Simulation summary

A neutral La vacancy in La4Pt [I4/m] (25-atom cell) was studied in DFT-PBEsol, where its density of states within about 0.4 eV of the Fermi energy equals 1.273 states/eV per atom.
S substituting for Se (site 4 of 8) in WTiMo2Se8 [Cm] (1 in 16) was studied in GFN1-xTB (tight binding) (remark: doubtful: it relaxed to a cell whose proportions differ from the given one's by over 8%), where its density of states within about 0.4 eV of the Fermi energy equals 0.473 states/eV per atom.
The point defect Ni_Cu in AgCu4Bi [F-43m, no. 216] (on 1 of 16 sublattice sites) was studied in hybrid DFT (HSE06), where its density of states within about 0.4 eV of the Fermi energy equals 0.232 states/eV per atom.
Within DFT-PBEsol, NbCo3C4 [Pm-3m] is found to have a density of states within about 0.4 eV of the Fermi energy of 0.466 states/eV per atom, a Voigt–Reuss–Hill shear modulus of 141.5 GPa, an E_VRH of 368.0 GPa, a max. Γ phonon freq. (computed cell) of 755.6 1/cm, a VRH Poisson's ratio of 0.300 and a longitudinal wave speed cL in a polycrystal of 8.123 km s⁻¹.
Cu substituting for Co in YTi2Co2 [I4/mmm] (1 in 10) was studied in hybrid DFT (HSE06), where its density of states within about 0.4 eV of the Fermi energy equals 0.596 states/eV per atom.
Au3Ag3In2 [Pmmm] was studied in OFR2, where its density of states within about 0.4 eV of the Fermi energy equals 0.285 states/eV per atom.
Pd substituting for Sn in NiAs-type SnCu [P63/mmc] (6.25% Pd) was studied in hybrid DFT (HSE06), where its density of states within about 0.4 eV of the Fermi energy equals 0.299 states/eV per atom.
The point defect Va_V (q = 0) (site 1 of 4) in V15Pt [Pm-3m, no. 221] (32-atom supercell) was studied in DFT (r2SCAN), where its density of states within about 0.4 eV of the Fermi energy equals 1.190 states/eV per atom.
Mg6ZnGa [Amm2, no. 38] was studied in optB86b-vdW, where its density of states within about 0.4 eV of the Fermi energy equals 0.384 states/eV per atom.
The point defect B_C (site 3 of 5) in Si6C5Ge [Pm, no. 6] (on 1 of 10 sublattice sites) was studied in SG4, where its density of states within about 0.4 eV of the Fermi energy equals 0.059 states/eV per atom.
Within DFT (r2SCAN), the point defect Nb_Ti (site 1 of 5) in Ti5Ta3N4 [P4mm, no. 99] (on 1 of 20 sublattice sites) is found to have a density of states within about 0.4 eV of the Fermi energy of 0.635 states/eV per atom.
Within DFT (LDA), Zr2TiN3 [P-62c, no. 190] is found to have a density of states within about 0.4 eV of the Fermi energy of 0.584 states/eV per atom.
The point defect Hf_Ta in TaWCr2 [P4/mmm, no. 123] (dopant: Hf, 25%) was studied in DFT (r2SCAN), where its density of states within about 0.4 eV of the Fermi energy equals 0.721 states/eV per atom.
Pd3Se4 [C2/m, no. 12] was studied in HISS, where its density of states within about 0.4 eV of the Fermi energy equals 0.323 states/eV per atom.
TaW4N5 [P-6m2, no. 187] was studied in HSEsol, where its density of states within about 0.4 eV of the Fermi energy equals 0.369 states/eV per atom.
Within optB88-vdW, Hf2Zr6AsP7 [P4/mmm, no. 123] (distant pair) is found to have a density of states within about 0.4 eV of the Fermi energy of 0.448 states/eV per atom.
The point defect C_N in RuN2 [Pnnm, no. 58] (dopant: C, 6.25%) was studied in DFT (r2SCAN), where its density of states within about 0.4 eV of the Fermi energy equals 0.436 states/eV per atom.
MgPd5Ga2 [I4/mmm, no. 139] was studied in optB88-vdW, where its density of states within about 0.4 eV of the Fermi energy equals 0.265 states/eV per atom.
The point defect Va_Ti (q = 0) (site 2 of 4) in Ti2SiMoC4 [P3m1, no. 156] (48-atom supercell) was studied in DFT-PBEsol (remark: doubtful: the average over energy may be far from the value at the Fermi level itself, and can even change the other way), where its density of states within about 0.4 eV of the Fermi energy equals 0.403 states/eV per atom.
Within GAM, SnNi2S3 [P-3m1, no. 164] (remark: doubtful: it relaxed to a cell whose proportions differ from the given one's by over 8%) is found to have a density of states within about 0.4 eV of the Fermi energy of 0.479 states/eV per atom, a spin polarisation near the Fermi level of -7.86 % and a largest local magnetic moment (spin contribution) of 1.094 Bohr magnetons.
Sr2MgZn4Si3 [P-4m2, no. 115] was studied in BEEF-vdW, where its density of states within about 0.4 eV of the Fermi energy equals 0.256 states/eV per atom.
W3Ga [Pm-3n, no. 223] was studied in LAK, where its density of states within about 0.4 eV of the Fermi energy equals 0.363 states/eV per atom.
The point defect As_Sb (3-fold site) in kagome metal KV3Sb5 (on 1 of 15 sublattice sites) was studied in hybrid DFT (HSE06), where its density of states within about 0.4 eV of the Fermi energy equals 0.453 states/eV per atom.
Within SCAN, NiAs-type ScTe is found to have a density of states within about 0.4 eV of the Fermi energy of 0.751 states/eV per atom.